formula & symmetry & method & result \\
\hline
As$_{2}$S$_{3}$O$_{12}$ & P2$_{1}$/c & r2SCAN+rVV10 & minimum sulfur–oxygen bond distance d$_{min}$ 1.42 Å; minimum arsenic–oxygen bond distance d$_{min}$ 1.82 Å \\
La$_{2}$Au$_{4}$SnBi & P-3m1 & r²SCAN & nearest-neighbour Au–Au distance 2.87 Å; minimum gold–tin bond distance d$_{min}$ 2.94 Å; minimum gold–bismuth bond distance d$_{min}$ 3.01 Å; minimum lanthanum–gold bond distance d$_{min}$ 3.10 Å \\
Rb$_{2}$CeNpS$_{4}$ & P2/m & r2SCAN+rVV10 & minimum neptunium–sulfur bond distance d$_{min}$ 2.84 Å; minimum cerium–sulfur bond distance d$_{min}$ 2.87 Å; minimum rubidium–sulfur bond distance d$_{min}$ 3.33 Å \\
Mg$_{8}$Ir$_{4}$B & Fd-3m & r²SCAN & minimum iridium–boron bond distance d$_{min}$ 2.05 Å; minimum magnesium–boron bond distance d$_{min}$ 2.63 Å; minimum magnesium–iridium bond distance d$_{min}$ 2.70 Å \\
La$_{9}$B$_{3}$C$_{6}$I$_{5}$ & Pmmn & r²SCAN & minimum boron–carbon bond distance d$_{min}$ 1.48 Å; minimum lanthanum–carbon bond distance d$_{min}$ 2.46 Å; minimum lanthanum–boron bond distance d$_{min}$ 2.65 Å; minimum lanthanum–iodine bond distance d$_{min}$ 3.32 Å \\
CsNdHgSe$_{3}$ & Cmcm & r2SCAN+rVV10 & minimum mercury–selenium bond distance d$_{min}$ 2.61 Å; minimum neodymium–selenium bond distance d$_{min}$ 2.98 Å; minimum cesium–selenium bond distance d$_{min}$ 3.59 Å \\
Au$_{6}$Zn$_{5}$ & Immm & r²SCAN & minimum gold–zinc bond distance d$_{min}$ 2.62 Å \\
Na$_{2}$GdYO$_{4}$ & I-4m2 & r²SCAN & minimum yttrium–oxygen bond distance d$_{min}$ 2.27 Å; minimum gadolinium–oxygen bond distance d$_{min}$ 2.33 Å; minimum sodium–oxygen bond distance d$_{min}$ 2.33 Å \\
BaCuF$_{4}$ & I4/mcm & r2SCAN+U & minimum copper–fluorine bond distance d$_{min}$ 1.89 Å; minimum barium–fluorine bond distance d$_{min}$ 2.66 Å \\
Ca2ZrNi9 & R-3m & r²SCAN & nearest-neighbour Ni–Ni distance 2.38 Å; minimum zirconium–nickel bond distance d$_{min}$ 2.79 Å; minimum calcium–nickel bond distance d$_{min}$ 2.84 Å \\
V4AlGeC2 & P-6m2 & r²SCAN & minimum vanadium–carbon bond distance d$_{min}$ 2.01 Å; minimum vanadium–germanium bond distance d$_{min}$ 2.60 Å; minimum vanadium–aluminum bond distance d$_{min}$ 2.73 Å \\
NaBa2NpO6 & C2/m & r²SCAN & minimum neptunium–oxygen bond distance d$_{min}$ 2.01 Å; minimum sodium–oxygen bond distance d$_{min}$ 2.35 Å; minimum barium–oxygen bond distance d$_{min}$ 2.68 Å \\
Ti$_{3}$Ta$_{3}$Ir$_{2}$ & R32 & r²SCAN & minimum titanium–tantalum bond distance d$_{min}$ 2.53 Å; minimum tantalum–iridium bond distance d$_{min}$ 2.82 Å \\
RhSbSe$_{3}$ & Pnma & r²SCAN & minimum rhodium–selenium bond distance d$_{min}$ 2.48 Å; minimum antimony–selenium bond distance d$_{min}$ 2.66 Å \\
InPuCl4 & C2/c & r2SCAN+U & minimum plutonium–chlorine bond distance d$_{min}$ 2.69 Å; minimum indium–chlorine bond distance d$_{min}$ 2.94 Å \\
HfZrRh$_{2}$Bi$_{2}$ & Pm & r²SCAN & minimum hafnium–rhodium bond distance d$_{min}$ 2.75 Å; minimum rhodium–bismuth bond distance d$_{min}$ 2.75 Å; minimum zirconium–rhodium bond distance d$_{min}$ 2.77 Å \\
Ta$_{4}$AuGaC$_{2}$ & P-6m2 & r²SCAN & minimum tantalum–carbon bond distance d$_{min}$ 2.16 Å; minimum tantalum–gallium bond distance d$_{min}$ 2.81 Å; minimum tantalum–gold bond distance d$_{min}$ 2.88 Å \\
ordered MoTe$_{0.5}$Se$_{0.5}$S & P3m1, No. 156 & r2SCAN+rVV10 & minimum molybdenum–sulfur bond distance d$_{min}$ 2.43 Å; minimum molybdenum–selenium bond distance d$_{min}$ 2.52 Å; minimum molybdenum–tellurium bond distance d$_{min}$ 2.68 Å \\
Cs$_{2}$TlCl$_{3}$ & R-3c & r2SCAN+rVV10 & minimum thallium–chlorine bond distance d$_{min}$ 3.28 Å; minimum cesium–chlorine bond distance d$_{min}$ 3.35 Å \\
Mg$_{3}$NbCo$_{8}$ & P3m1 & r²SCAN & nearest-neighbour Co–Co distance 2.35 Å; minimum magnesium–cobalt bond distance d$_{min}$ 2.78 Å; minimum niobium–cobalt bond distance d$_{min}$ 2.79 Å \\
LaCoRhSn$_{2}$ & P4/nmm & r²SCAN & minimum cobalt–tin bond distance d$_{min}$ 2.52 Å; minimum rhodium–tin bond distance d$_{min}$ 2.63 Å; minimum lanthanum–cobalt bond distance d$_{min}$ 3.38 Å \\
Zn4Ga3 & Immm & r²SCAN & minimum zinc–gallium bond distance d$_{min}$ 2.76 Å; nearest-neighbour Zn–Zn distance 2.77 Å; nearest-neighbour Ga–Ga distance 2.78 Å \\
Na2Cu2Te3 & C2/m & r2SCAN+rVV10 & minimum copper–tellurium bond distance d$_{min}$ 2.58 Å; minimum sodium–tellurium bond distance d$_{min}$ 3.06 Å \\
ErGa$_{2}$ & P6/mmm & r²SCAN & nearest-neighbour Ga–Ga distance 2.40 Å; minimum erbium–gallium bond distance d$_{min}$ 3.14 Å \\
Na₂CuSnSe₄ & #82 & r2SCAN+rVV10 & minimum copper–selenium bond distance d$_{min}$ 2.38 Å; minimum tin–selenium bond distance d$_{min}$ 2.54 Å; minimum sodium–selenium bond distance d$_{min}$ 2.85 Å \\
Sc$_{5}$Te$_{2}$ & Cmcm & r²SCAN & minimum scandium–tellurium bond distance d$_{min}$ 2.91 Å; nearest-neighbour Sc–Sc distance 2.96 Å \\
WMo2Ga8 & C2/m & r²SCAN & minimum molybdenum–gallium bond distance d$_{min}$ 2.54 Å; nearest-neighbour Ga–Ga distance 2.62 Å; minimum tungsten–gallium bond distance d$_{min}$ 2.62 Å \\
Tc$_{2}$SbO$_{6}$ & C2/c & r²SCAN & minimum technetium–oxygen bond distance d$_{min}$ 1.89 Å; minimum antimony–oxygen bond distance d$_{min}$ 2.01 Å \\
Cs$_{2}$KNaSn$_{4}$ & Cmcm & r²SCAN & nearest-neighbour Sn–Sn distance 2.94 Å; minimum sodium–tin bond distance d$_{min}$ 3.23 Å; minimum potassium–tin bond distance d$_{min}$ 3.84 Å; minimum cesium–tin bond distance d$_{min}$ 3.85 Å \\
Rb3KZn2Pb2 & Pm & r²SCAN & minimum zinc–lead bond distance d$_{min}$ 2.65 Å; minimum potassium–zinc bond distance d$_{min}$ 3.81 Å; minimum rubidium–potassium bond distance d$_{min}$ 3.82 Å; minimum rubidium–zinc bond distance d$_{min}$ 3.82 Å; minimum rubidium–lead bond distance d$_{min}$ 3.83 Å \\
ScHf$_{2}$Zn$_{9}$ & R-3m & r²SCAN & nearest-neighbour Zn–Zn distance 2.53 Å; minimum hafnium–zinc bond distance d$_{min}$ 2.97 Å; minimum scandium–zinc bond distance d$_{min}$ 2.98 Å \\
CsSrCrS$_{4}$ & P2$_{1}$/m & r2SCAN+rVV10 & minimum chromium–sulfur bond distance d$_{min}$ 2.10 Å; minimum strontium–sulfur bond distance d$_{min}$ 2.98 Å; minimum cesium–sulfur bond distance d$_{min}$ 3.46 Å \\